Computed values

transition-state theory on r²SCAN+rVV10 gives the reaction LaCp3 → C15H14La* + H* (by C-H scission, on the surface's metal atoms; LaCp3 = tris(cyclopentadienyl)lanthanum) at a full inhibitor layer of aniline (bound by aniline → C6H6N* + ½ H2; 4.5 per nm²) on bare TiN(100) (1.78 nm² cell, gas at 10 Pa) (remark: not checked against measurements; its electronic state is in doubt; other bonds change too; with estimated vibrations) a Arrhenius activation energy of the reaction from the adsorbed state (250 °C) of 2.75 eV, a log10 of the prefactor of the reaction from the adsorbed state in s⁻¹ (250 °C) of 12.7 and a log10 of the rate constant of the reaction from the adsorbed state in s⁻¹ (250 °C) of -13.9.
transition-state theory on r²SCAN+rVV10 gives the reaction Ta(NtBu)(NMe2)3 → Ta(NtBu)(NMe2)2* + NMe2* (Ta(NtBu)(NMe2)3 = (tert-butylimido)tris(dimethylamido)tantalum) at a full inhibitor layer of butanethiol (bound by BuSH → C4H9S* + ½ H2; 6.1 per nm²) on bare Cu(111) (1.48 nm² cell, gas at 10 Pa) (remark: not checked against measurements; a higher saddle may lie on the way; a product has no bond to the surface, and might desorb; a surface atom is drawn up, over an unknown barrier; from a constrained structure, not a true saddle; includes a rearrangement of the surface; the product can fall back, so it assumes a further step that takes 1 s; with estimated vibrations) a log10 of the net rate per site in s⁻¹, ignoring competing reactions (150 °C) of -37.5, a log10 of the net rate per site in s⁻¹, ignoring competing reactions (250 °C) of -33.4 and a log10 of the net rate per site in s⁻¹, ignoring competing reactions (350 °C) of -30.6.
transition-state theory on r²SCAN+rVV10 predicts that the reaction N-H* + Ru(PhEt)(Et-chd) → N-Ru(PhEt)(Et-chd·H)* (Ru(PhEt)(Et-chd) = (1-ethyl-1,4-cyclohexadiene)(ethylbenzene)ruthenium) on amorphous Si3N4 functionalized with fluorine at 4.3 atoms/nm² and NH at 4.3 groups/nm² (1.16 nm² cell, gas at 10 Pa) (remark: this method missed its lab check on sticking probabilities; a lower path may exist; crowded by its periodic images; its edge-sharing tetrahedra may be unusually reactive; one patch of a glass that a learned potential made; the saddle may be that of another motion; the slab has a lower form; with estimated vibrations) has a log10 of the prefactor of the reaction from the adsorbed state in s⁻¹ (250 °C) of 12.6 and a log10 of the rate constant of the reaction from the adsorbed state in s⁻¹ (250 °C) of -3.7.
ωB97M-V//r²SCAN+rVV10 predicts that the reaction [C4H9S]* + Ru(tmm)(CO)3 → [C4H9S]Ru(tmm)(CO)2* + CO (Ru(tmm)(CO)3 = tricarbonyl(trimethylenemethane)ruthenium) at a full inhibitor layer of butanethiol (bound by BuSH → C4H9S* + H*; 0.8 per nm²) on adsorbate-free amorphous HfO2 (1.19 nm² cell) (remark: not checked against measurements; one patch of a glass that a learned potential made) has a reaction energy (from the separated reactants to the adsorbed products) of -0.67 eV and a reaction energy (from the separated reactants to the separated products) of -0.40 eV.
r²SCAN+rVV10 gives the reaction [C12H28NSi]* + MoCl5 → Cl* + [C12H28NSi]MoCl4* at a full inhibitor layer of (dimethylamino)dimethyl(octyl)silane (bound by SiMe2(nOct)(NMe2) → SiC12H28N* + ½ H2; 2.6 per nm²) on Mo (110), bare (1.54 nm² cell) (remark: not checked against measurements; from a constrained structure, not a true saddle; the top may be a constrained point on the way into the layer) a transition-state energy (relative to the separated reactants) of -0.87 eV.
r²SCAN+rVV10 gives the reaction C5H13O3Si* + H2O → C5H14O3Si + OH* at a full inhibitor layer of trimethoxy(propyl)silane (bound by Si(nPr)(OMe)3 + H* → SiC5H13O2* + CH4O; 2.0 per nm²) on amorphous WO3 with 4.1 OH per nm² (a model of tungsten's native oxide) (1.46 nm² cell) (remark: this method missed its lab check on layers' densities and losses; one patch of a glass that a learned potential made) a reaction energy (from the separated reactants to the adsorbed products) of -0.18 eV, a reaction energy (from the separated reactants to the separated products) of 0.96 eV and a desorption energy of the gaseous product of 1.13 eV.
transition-state theory on rev-vdW-DF2//r²SCAN+rVV10 gives the reaction HfCp(NMe2)3 → C11H22HfN3* + H* (by C-H scission; HfCp(NMe2)3 = (cyclopentadienyl)tris(dimethylamido)hafnium) at a full inhibitor layer of (dimethylamino)dimethyl(octyl)silane (bound by SiMe2(nOct)(NMe2) → SiC11H26N* + CH3*; 1.3 per nm²) on W (110), bare (1.48 nm² cell, gas at 10 Pa) (remark: not checked against measurements; an unconfirmed saddle; with estimated vibrations) a Arrhenius activation energy of the reaction from the adsorbed state (250 °C) of 1.07 eV, a log10 of the rate constant of the reaction from the adsorbed state in s⁻¹ (250 °C) of -2.1, a log10 of the reverse rate constant in s⁻¹ (250 °C) of 8.4 and a log10 of the reaction probability per collision (250 °C) of -14.3.
transition-state theory on ωB97M-V//r²SCAN+rVV10 gives tricarbonyl(2,3-dimethylbutadiene)ruthenium adsorbed on hydroxyl-covered hexagonal La2O3(0001) (OH coverage 10.0 nm⁻²) (1.20 nm² cell) (remark: not checked against measurements; the slab has a lower form; the surface has many forms, and lower ones may exist) a Arrhenius activation energy of molecular desorption (250 °C) of 0.76 eV, a log10 of the rate constant of molecular desorption in s⁻¹ (150 °C) of 8.9, a log10 of the rate constant of molecular desorption in s⁻¹ (250 °C) of 10.7, a log10 of the rate constant of molecular desorption in s⁻¹ (350 °C) of 11.8 and a log10 of the rate constant of molecular desorption in s⁻¹ (450 °C) of 12.6.
transition-state theory on ωB97M-V//r²SCAN+rVV10 gives methoxo(methyl)bis(methylcyclopentadienyl)hafnium adsorbed on a-Si2N2O with NH2, OH and NH surface densities of 1.7, 3.4 and 3.4 nm⁻² (1.18 nm² cell) (remark: not checked against measurements; one patch of a glass that a learned potential made; the slab has a lower form) a Arrhenius activation energy of molecular desorption (250 °C) of 1.14 eV, a log10 of the rate constant of molecular desorption in s⁻¹ (150 °C) of 5.2, a log10 of the rate constant of molecular desorption in s⁻¹ (250 °C) of 7.8, a log10 of the rate constant of molecular desorption in s⁻¹ (350 °C) of 9.6 and a log10 of the rate constant of molecular desorption in s⁻¹ (450 °C) of 10.8.
transition-state theory on HSE06-D3(BJ)//r²SCAN+rVV10 predicts that the reaction [C2H3O2]* + Ru(tmm)(CO)3 → [C2H3O2]Ru(tmm)(CO)2* + CO (Ru(tmm)(CO)3 = tricarbonyl(trimethylenemethane)ruthenium) at a full inhibitor layer of acetic acid (bound by AcOH + OH* → C2H3O2* + H2O; 4.1 per nm²) on amorphous MoO3 with 4.1 OH per nm² (a model of molybdenum's native oxide) (1.46 nm² cell, gas at 10 Pa) (remark: not checked against measurements; a structure isn't fully relaxed; from a constrained structure, not a true saddle; one patch of a glass that a learned potential made; the reference layer relaxed to a lower form; with estimated vibrations) has a log10 of the net rate per site in s⁻¹, ignoring competing reactions (150 °C) of -19.2, a log10 of the net rate per site in s⁻¹, ignoring competing reactions (250 °C) of -15.4 and a log10 of the net rate per site in s⁻¹, ignoring competing reactions (350 °C) of -12.9.
HSE06-D3(BJ)//r²SCAN+rVV10 predicts that the reaction O-[C3H9Si]* + Mo(MeCp)(CO)2(NO) → O-Mo(CO)2(NO)* + [C3H9Si]MeCp (Mo(MeCp)(CO)2(NO) = dicarbonyl(methylcyclopentadienyl)(nitrosyl)molybdenum) at a full inhibitor layer of (dimethylamino)trimethylsilane (bound by SiMe3(NMe2) + H* → SiC3H9* + C2H7N; 2.8 per nm²), less one molecule per cell, on a-SiO2 (4.1 OH/nm²) (1.45 nm² cell) (remark: not checked against measurements; one patch of a glass that a learned potential made; the slab has a lower form) has a reaction energy (from the separated reactants to the adsorbed products) of 2.45 eV and a reaction energy (from the separated reactants to the separated products) of 2.61 eV.
optB88-vdW//r²SCAN+rVV10 gives the reaction SiH2(NEt2)2 → C8H21N2Si* + H* (by C-H scission; SiH2(NEt2)2 = bis(diethylamino)silane) at a full inhibitor layer of butanethiol (bound by BuSH → C4H9S* + ½ H2; 5.7 per nm²), less one molecule per cell, on bare Ru(0001) (1.57 nm² cell) (remark: not checked against measurements; an unconfirmed saddle) a transition-state energy (relative to the separated reactants) of 0.53 eV, an activation barrier (from the adsorbed state) of 1.43 eV and a shift of the transition-state energy by the inhibitor (inhibited less uninhibited surface, each at its best site) of 3.33 eV.
optB88-vdW//r²SCAN+rVV10 gives the reaction Ru(EtCp)2 → Ru(EtCp)* + EtCp* (with further changes of bonds; Ru(EtCp)2 = bis(ethylcyclopentadienyl)ruthenium) on H-terminated Ge(100)-(2×1), one H per surface dimer atom (1.28 nm² cell) (remark: r2SCAN+rVV10 missed its lab check on barriers; a lower path may exist; other bonds change too) an activation barrier (from the adsorbed state) of 2.97 eV and a transition-state energy (relative to the separated reactants) of 2.11 eV.
transition-state theory on optB88-vdW//r²SCAN+rVV10 predicts that MoO2Cl2 adsorbed on a full inhibitor layer of acetic acid (bound by AcOH → C2H3O2* + ½ H2; 7.2 per nm²) on Pt (111), bare (1.67 nm² cell) (remark: not checked against measurements; with estimated vibrations) has a Arrhenius activation energy of molecular desorption (400 °C) of 0.49 eV, a log10 of the rate constant of molecular desorption in s⁻¹ (250 °C) of 11.7 and a log10 of the rate constant of molecular desorption in s⁻¹ (400 °C) of 12.7.
r²SCAN+rVV10 gives the reaction MoO2Cl2 → MoO2Cl* + Cl* at a full inhibitor layer of 3-hexyne (bound by hexyne + H* → C6H11*; 2.8 per nm²), less one molecule per cell, on wurtzite CoO(0001) with 5.7 bridging OH per nm² (a model of native cobalt oxide) (1.40 nm² cell) (remark: a surface atom is drawn up, over an unknown barrier; the reference layer relaxed to a lower form) a Bader charge of the reacting Co atom at the transition state of 1.34 e, a Bader charge of the reacting O atom at the transition state of -1.21 e, a Bader charge of the reacting Mo atom at the transition state of 2.62 e and a Bader charge of the reacting Cl atom at the transition state of -0.67 e.
r²SCAN+rVV10 predicts that the reaction C4H10O3P* + H2O → BuPO3H2 + OH* at a full inhibitor layer of butylphosphonic acid (bound by BuPO3H2 → PC4H10O3* + ½ H2; 5.4 per nm²) on Co (0001), bare (1.47 nm² cell) (remark: this method missed its lab check on layers' densities and losses; a structure isn't fully relaxed) has a reaction energy (from the separated reactants to the adsorbed products) of 0.04 eV, a reaction energy (from the separated reactants to the separated products) of 1.37 eV and a desorption energy of the gaseous product of 1.33 eV.
optB88-vdW//r²SCAN+rVV10 gives the reaction HfCl4 → HfCl3* + Cl* (opening one of the surface's Si-Si bonds) on Si0.5Ge0.5(100), with OH on each dimer's Si and H on its Ge, on alternate sides of the row (1.22 nm² cell) (remark: r2SCAN+rVV10 missed its lab check on barriers; a lower path may exist; one random arrangement of the alloy) an activation barrier (from the adsorbed state) of 2.60 eV and a transition-state energy (relative to the separated reactants) of 1.39 eV.
transition-state theory on rev-vdW-DF2//r²SCAN+rVV10 (no better than guessing on published processes) predicts that the initial uptake of tetrakis(dimethylamido)hafnium with no inhibitor on bare W(110) versus aminated monoclinic HfO2(001), with 3.8 bridging NH2 and 3.8 bridging OH per nm² (precursor at 10 Pa) (remark: this method missed its lab check on sticking probabilities; first steps on ideal surfaces, not a film's selectivity; the slab has a lower form; this approach missed its lab check on selectivity; uptake on W(110) may be too high) has a log10 of the uptake rate on W(110) over that on nitrided HfO2 (150 °C) of 1.5, a log10 of the uptake rate on W(110) over that on nitrided HfO2 (250 °C) of 3.1 and a log10 of the uptake rate on W(110) over that on nitrided HfO2 (350 °C) of 4.2.
transition-state theory on rev-vdW-DF2//r²SCAN+rVV10 (no better than guessing on published processes) predicts that the initial uptake of (1,3-cyclohexadiene)(p-cymene)ruthenium with no inhibitor on Cu2O(100) model of Cu native oxide with 5.6 bridging OH nm⁻² compared with amorphous SiO2 with 4.1 OH nm⁻² (precursor at 10 Pa) (remark: this method missed its lab check on sticking probabilities; first steps on ideal surfaces, not a film's selectivity; one patch of a glass that a learned potential made; the limits are for a further step that takes 1 s or no time; the slab has a lower form; this approach missed its lab check on selectivity; uptake on SiO2 may be too low; uptake on oxidised Cu is rough) has a lower limit of log10 of the uptake rate on oxidised Cu over that on SiO2 (150 °C) of -8.2, a lower limit of log10 of the uptake rate on oxidised Cu over that on SiO2 (250 °C) of -6.4, a lower limit of log10 of the uptake rate on oxidised Cu over that on SiO2 (350 °C) of -5.2, a upper limit of log10 of the uptake rate on oxidised Cu over that on SiO2 (150 °C) of -1.5, a upper limit of log10 of the uptake rate on oxidised Cu over that on SiO2 (250 °C) of 1.5 and a upper limit of log10 of the uptake rate on oxidised Cu over that on SiO2 (350 °C) of 2.8.
transition-state theory on optB88-vdW//r²SCAN+rVV10 predicts that MoCl5 adsorbed on a full inhibitor layer of butanethiol (bound by BuSH + OH* → C4H9S* + H2O; 3.8 per nm²), less one molecule per cell, on disordered RuO2 layer on Ru(0001), with 3.8 OH per nm² (a model of ruthenium's native oxide) (1.57 nm² cell) (remark: not checked against measurements; it binds more strongly between the inhibitors; its electronic state is in doubt; one patch of a glass that a learned potential made; rates may be too high at low temperature; the adsorbed precursor is ionized, so this holds only at about one per cell; the reference layer relaxed to a lower form; with estimated vibrations) has a Arrhenius activation energy of molecular desorption (400 °C) of 1.09 eV, a log10 of the rate constant of molecular desorption in s⁻¹ (250 °C) of 6.3, a log10 of the rate constant of molecular desorption in s⁻¹ (400 °C) of 8.7 and a log10 of the rate constant of molecular desorption in s⁻¹ (550 °C) of 10.2.